Q: What does r²SCAN give for a Zn atom (bonded to 4 O; 3.16 Å from the defect) at interstitial H (charge -1; as a hydroxyl; nearest metals Zn at 2.4 Å, Zn at 2.5 Å, Ga at 2.5 Å, Zn at 2.9 Å and Zn at 3.1 Å) in amorphous InGaZnO4 generated with a cooling rate of 270 K/ps (remark: not checked against measurements; a learned potential made the glass; metals trap two of the electrons, and in HSE06 such forms are almost never as stable as charge +1; without the cell's charged background, about 0.2 eV higher per unit of positive charge; with the core hole its sign may differ)?
A: The Zn 1s binding energy shift in the initial-state approximation, relative to the Zn mean in the pristine film is -0.14 eV and the initial-state Zn 1s core-level shift (CLS) from the same atom's binding energy in the pristine structure is 0.15 eV.